Computed values

## Ag5Au3Sn4O12 in P-62m, wavelength: 633, thickness: 10
r2SCAN results
reflectance difference between polarizations at 633 nm: 4 points